Simulation summary

At the PET-OMAD-S (machine-learned potential) level, CdAs2 (cadmium diarsenide) (I4_122, tetragonal) shows a B0 of 41 GPa. At the PET-OMAD-S (machine-learned potential) level, WTa2Pt (P4/mmm) (on the lattice of WMo2Pt) shows a B0 of 380 GPa. According to PET-OMat-S (machine-learned potential), CuHg2GaTe2SeS (P1) has a B0 of 45 GPa. At the DFT (LDA) level, InAl2P2N (I-4m2) shows a B0 of 101 GPa. According to DFT-PBEsol, Cs2HfCl4Br2 (C2/m, monoclinic) has a B0 of 12 GPa. At the DFT-PBEsol level, Mg3Ir2Cu (Cmmm, orthorhombic) shows a B0 of 127 GPa. According to SevenNet-0 (machine-learned potential), Co5Al2 (R-3m) has a B0 of 218 GPa. At the optB88-vdW level, LiCdPSe4 (I-4, tetragonal) shows a B0 of 24 GPa. At the DFT-PBEsol level, ZrCuAg2 (I4/mmm, tetragonal) shows a B0 of 132 GPa. According to PET-MAD-S 1.6 (machine-learned potential), Ga2Al2N3P (Cmm2, orthorhombic) has a B0 of 160 GPa. At the PET-OMAD-S+D3(BJ) (machine-learned potential) level, CaZn2PCl3 (Pm, monoclinic) shows a B0 of 36 GPa. At the DFT-PBEsol level, ZrScInAl (I4/mmm, tetragonal) shows a B0 of 92 GPa.